DFT results

compound & case & method & remark & result \\
\hline
bare Ni(111) & ordered monolayer of the carboxylic acid C12H24O2 (R-COOH → RCOO* + ½ H2, R = undecyl), 4.81 molecules per nm², 1 per cell & BEEF-vdW on rev-vdW-DF2 geometries & this kind of calculation missed its lab check; such changes were mostly too negative & work function change upon coating -1.25 eV \\
bare NiAl(110) & ordered monolayer of the amine C10H6F17N (R-NH2 → RNH2*, R = 1H,1H,2H,2H-perfluorodecyl), 2.89 molecules per nm², 1 per cell & r²SCAN+rVV10 on rev-vdW-DF2 geometries & this kind of calculation missed its lab check; such changes were mostly too negative & work function change upon coating -0.95 eV \\
pristine (110) facet of Ta & ordered monolayer of the carboxylic acid C5H10O2 (R-COOH → RCOO* + ½ H2, R = butyl), coverage 3.72 molecules nm⁻², 2 per surface cell & optB88-vdW on rev-vdW-DF2 geometries & this kind of calculation missed its lab check; such changes were mostly too negative; noisy by about 0.05 eV; a carboxylate has bent over, and binds through its carbon too & work function change upon coating -1.30 eV \\
H/Si(110) (1 ML, on-top sites) & ordered monolayer of the alkene C20H40 (Si-H* + R-CH=CH2 → Si-CH2CH2R*, R = octadecyl), coverage 3.19 molecules nm⁻², 2 per surface cell & rev-vdW-DF2 & this kind of calculation missed its lab check; such changes were mostly too negative & WF shift vs. uncoated substrate (flat-band vacuum-level step) -0.54 eV \\
pristine (111) facet of Au & ordered monolayer of the sulfonic acid C18H38O3S (R-SO3H → RSO3* + ½ H2, R = octadecyl), coverage 4.58 molecules nm⁻², 1 per surface cell & optB88-vdW on rev-vdW-DF2 geometries & this kind of calculation missed its lab check; such changes were mostly too negative; noisy by about 0.05 eV; without the herringbone reconstruction & work function change upon coating -1.39 eV \\
pristine (111) facet of Ag & ordered monolayer of the alkyne C20H38 (R-C≡CH → RCC* + ½ H2, R = octadecyl), coverage 3.97 molecules nm⁻², 2 per surface cell & BEEF-vdW on rev-vdW-DF2 geometries & this kind of calculation missed its lab check; such changes were mostly too negative & work function change upon coating -1.19 eV \\
bare hexagonal La2O3(0001) & ordered monolayer of the carboxylic acid C7H6O2 (R-COOH → RCOO* + H*, R = phenyl, H* on a surface anion), 2.99 molecules per nm², 2 per cell & rev-vdW-DF2 & this kind of calculation missed its lab check; such changes were mostly too negative; includes a rearrangement of the surface & WF shift vs. uncoated substrate (flat-band vacuum-level step) -0.98 eV \\
bare Ir(111) & ordered monolayer of C6H6O (R-OH → RO* + ½ H2, R = phenyl), 3.93 molecules per nm², 2 per cell & rev-vdW-DF2 & this kind of calculation missed its lab check; such changes were mostly too negative; a ring has leant over, and binds through its carbons & work function change upon coating -1.29 eV \\
bare RuO2(110) & ordered monolayer of the phosphonic acid C6H7O3P (R-PO(OH)2 → RPO3H* + H*, R = phenyl, H* on a surface anion), 5.1 molecules per nm², 2 per cell & rev-vdW-DF2 & this kind of calculation missed its lab check; r2SCAN+rVV10's magnetism here may be an artefact; such changes were mostly too negative; not every molecule is bonded to the surface; protons moved, so the layer isn't quite the equation's product; without spin, though the layer may be magnetic & work function change upon coating -1.22 eV \\
pristine (100) facet of Cu & ordered monolayer of the carboxylic acid C7HF5O2 (R-COOH → RCOO* + ½ H2, R = pentafluorophenyl), coverage 3.94 molecules nm⁻², 2 per surface cell & optB88-vdW on rev-vdW-DF2 geometries & this kind of calculation missed its lab check; such changes were mostly too negative; noisy by about 0.05 eV & work function change upon coating 0.64 eV \\
bare Nb(110) & ordered monolayer of the phosphonic acid C4H11O3P (R-PO(OH)2 → RPO3H* + ½ H2, R = butyl), 3.72 molecules per nm², 2 per cell & BEEF-vdW on rev-vdW-DF2 geometries & this kind of calculation missed its lab check; such changes were mostly too negative & work function change upon coating -1.97 eV \\
bare Re(0001) & ordered monolayer of the carboxylic acid C13H26O2 (R-COOH → RCOO* + ½ H2, R = dodecyl), 3.81 molecules per nm², 1 per cell & rev-vdW-DF2 & this kind of calculation missed its lab check; such changes were mostly too negative & work function change upon coating -1.66 eV \\
bare rutile SnO2(110) & ordered monolayer of the amine C4H11N (R-NH2 → RNH2*, R = butyl), 4.66 molecules per nm², 2 per cell & optB88-vdW on rev-vdW-DF2 geometries & this kind of calculation missed its lab check; sensitive to the slab's thickness; such changes were mostly too negative; not every molecule is bonded to the surface & WF shift vs. uncoated substrate (flat-band vacuum-level step) -2.17 eV \\
bare tetragonal SrTiO3(001), TiO2-ended & ordered monolayer of the amine C10H6F17N (R-NH2 → RNH2*, R = 1H,1H,2H,2H-perfluorodecyl), coverage 1.65 molecules nm⁻², 1 per surface cell & optB88-vdW on rev-vdW-DF2 geometries & this kind of calculation missed its lab check; such changes were mostly too negative & WF shift vs. uncoated substrate (flat-band vacuum-level step) -1.06 eV \\
4H-SiC(0001) with one OH on every top-layer Si atom & ordered monolayer of the silanetriol C11H27NO3Si (O-H* + R-Si(OH)3 → O-Si(OH)2R* + H2O, R = 11-aminoundecyl), coverage 4.88 molecules nm⁻², 2 per surface cell & rev-vdW-DF2 & this kind of calculation missed its lab check; on the hexagonally stacked one of this polytype's two terraces; such changes were mostly too negative; the silanes aren't cross-linked; the uncoated slab has two close forms, which differ in work function & WF shift vs. uncoated substrate (flat-band vacuum-level step) 0.42 eV \\
rutile TiO2, clean (110) surface & ordered monolayer of the amine C18H39N (R-NH2 → RNH2*, R = octadecyl), coverage 3.49 molecules nm⁻², 2 per surface cell & rev-vdW-DF2 & this kind of calculation missed its lab check; sensitive to the slab's thickness; such changes were mostly too negative & WF shift vs. uncoated substrate (flat-band vacuum-level step) -2.14 eV \\
bare WC(0001), ending in W & ordered monolayer of the phosphonic acid C18H39O3P (R-PO(OH)2 → RPO3H* + ½ H2, R = octadecyl), coverage 3.42 molecules nm⁻², 1 per surface cell & rev-vdW-DF2 & this kind of calculation missed its lab check; such changes were mostly too negative & work function change upon coating -2.50 eV \\
clean (-111) surface of monoclinic ZrO2 & ordered monolayer of the thiol C11H25NS (R-SH → RS* + H*, R = 11-aminoundecyl, H* on a surface anion), coverage 2.25 molecules nm⁻², 1 per surface cell & BEEF-vdW on rev-vdW-DF2 geometries & this kind of calculation missed its lab check; such changes were mostly too negative & WF shift vs. uncoated substrate (flat-band vacuum-level step) -1.30 eV \\
pristine RuAl(110) & ordered monolayer of the phosphonic acid C12H27O3P (R-PO(OH)2 → RPO3H* + ½ H2, R = dodecyl), coverage 3.99 molecules nm⁻², 1 per surface cell & r²SCAN+rVV10 on rev-vdW-DF2 geometries & this kind of calculation missed its lab check; r2SCAN+rVV10's magnetism here may be an artefact; such changes were mostly too negative & work function change upon coating -1.90 eV \\
bare GaN(10-10) & ordered monolayer of the phosphonic acid C6H7O3P (R-PO(OH)2 → RPO3H* + H*, R = phenyl, H* on a surface anion), 4.06 molecules per nm², 2 per cell & r²SCAN+rVV10 on rev-vdW-DF2 geometries & this kind of calculation missed its lab check; such changes were mostly too negative; protons moved, so the layer isn't quite the equation's product & WF shift vs. uncoated substrate (flat-band vacuum-level step) -0.01 eV \\
rutile GeO2, clean (110) surface & ordered monolayer of the phosphonic acid C6H7O3P (R-PO(OH)2 → RPO3H* + H*, R = phenyl, H* on a surface anion), coverage 4.2 molecules nm⁻², 3 per surface cell & r²SCAN+rVV10 on rev-vdW-DF2 geometries & this kind of calculation missed its lab check; sensitive to the slab's thickness; such changes were mostly too negative; not every molecule is bonded to the surface; protons moved, so the layer isn't quite the equation's product & WF shift vs. uncoated substrate (flat-band vacuum-level step) -3.11 eV \\
bare α-Al2O3(1-102) & ordered monolayer of the sulfonic acid C12H26O3S (R-SO3H → RSO3* + H*, R = dodecyl, H* on a surface anion), 2.74 molecules per nm², 2 per cell & r²SCAN+rVV10 on rev-vdW-DF2 geometries & this kind of calculation missed its lab check; such changes were mostly too negative & WF shift vs. uncoated substrate (flat-band vacuum-level step) -0.69 eV \\
hydroxyl-covered m-HfO2(001) bearing 7.6 bridging OH/nm² & ordered monolayer of the aminosilane C22H49NSi (O-H* + R-SiMe2(NMe2) → O-SiMe2R* + HNMe2, R = octadecyl), coverage 2.53 molecules nm⁻², 2 per surface cell & BEEF-vdW on rev-vdW-DF2 geometries & this kind of calculation missed its lab check; such changes were mostly too negative & WF shift vs. uncoated substrate (flat-band vacuum-level step) -0.30 eV \\
pristine (111) facet of Rh & ordered monolayer of the amine C4H11N (R-NH2 → RNH2*, R = butyl), coverage 4.02 molecules nm⁻², 1 per surface cell & optB88-vdW on rev-vdW-DF2 geometries & this kind of calculation missed its lab check; such changes were mostly too negative; noisy by about 0.05 eV & work function change upon coating -2.86 eV \\
bare CoSi2(111), ending in a Si-Co-Si trilayer & ordered monolayer of the amine C8H19N (R-NH2 → RNH2*, R = octyl), 5.47 molecules per nm², 2 per cell & r²SCAN+rVV10 on rev-vdW-DF2 geometries & this kind of calculation missed its lab check; such changes were mostly too negative; not every molecule is bonded to the surface & work function change upon coating -2.80 eV \\
pristine TiC(100) & ordered monolayer of the thiol C18H38S (R-SH → RS* + ½ H2, R = octadecyl), coverage 4.29 molecules nm⁻², 2 per surface cell & rev-vdW-DF2 & this kind of calculation missed its lab check; such changes were mostly too negative & work function change upon coating -1.88 eV \\
bare Pt(111) & ordered monolayer of the thiol C2H6S (R-SH → RS* + ½ H2, R = ethyl), 4.28 molecules per nm², 2 per cell & rev-vdW-DF2 & this kind of calculation missed its lab check; such changes were mostly too negative & work function change upon coating -2.27 eV \\
pristine (110) facet of Mo & ordered monolayer of the thiol C6HF5S (R-SH → RS* + ½ H2, R = pentafluorophenyl), coverage 2.86 molecules nm⁻², 1 per surface cell & BEEF-vdW on rev-vdW-DF2 geometries & this kind of calculation missed its lab check; such changes were mostly too negative; a packing with broken molecules is lower, so the layer may not last & work function change upon coating 0.26 eV \\
H-terminated diamond(111), with one H on each top C atom & ordered monolayer of the alkene C14H28 (C-H* + R-CH=CH2 → C-CH2CH2R*, R = dodecyl), coverage 4.56 molecules nm⁻², 1 per surface cell & optB88-vdW on rev-vdW-DF2 geometries & this kind of calculation missed its lab check; such changes were mostly too negative & WF shift vs. uncoated substrate (flat-band vacuum-level step) -0.43 eV \\
pristine (0001) facet of Ru & ordered monolayer of the phosphonic acid C10H6F17O3P (R-PO(OH)2 → RPO3H* + ½ H2, R = 1H,1H,2H,2H-perfluorodecyl), coverage 3.17 molecules nm⁻², 2 per surface cell & rev-vdW-DF2 & this kind of calculation missed its lab check; such changes were mostly too negative & work function change upon coating -0.55 eV \\
bare Al(111) & ordered monolayer of the thiol C12H23F3S (R-SH → RS* + ½ H2, R = 12,12,12-trifluorododecyl), 3.63 molecules per nm², 1 per cell & rev-vdW-DF2 & this kind of calculation missed its lab check; such changes were mostly too negative; a thicker slab binds a little more weakly & work function change upon coating 0.21 eV \\
pristine MgO(100) & ordered monolayer of the carboxylic acid C5H10O2 (R-COOH → RCOO* + H*, R = butyl, H* on a surface anion), coverage 4.55 molecules nm⁻², 2 per surface cell & BEEF-vdW on rev-vdW-DF2 geometries & this kind of calculation missed its lab check; such changes were mostly too negative & WF shift vs. uncoated substrate (flat-band vacuum-level step) 0.92 eV \\